DFT results

PBEsol + Landauer transport predicts that the C-doped Σ5 (310)[001] symmetric tilt grain boundary in bcc Mo (interstitial solute, areal density 3.19 nm⁻²) (remark: the same calculation in r2SCAN missed its lab check on pure metals' clean boundaries; the solute changed the boundary's structure) has an impurity-induced excess boundary resistance (resistance × area) of 0.38 fΩ m², a specific resistance of 1.02 fΩ m², an average probability of electron reflection of 56.3 % and a Landauer conductance per unit cross-sectional area of 0.5539 ×10¹⁵ S/m².